Computed values

Calculations on NiIrZrSi₂ (space group I-4m2, #119) with HISS yield a D(E) averaged from about 0.2 eV below to about 0.2 eV above E_F of 0.382 states/eV per atom, a modulus of rigidity (Hill average) of 115.0 GPa, an E_VRH of 294.4 GPa, a C11 of 349.6 GPa, a C12 of 161.5 GPa and a C13 of 143.1 GPa. Calculations on In₃CuP₂Se₂ (space group P-4m2, #115) with r2SCAN yield a volume per atom of 25.2 Å3/atom.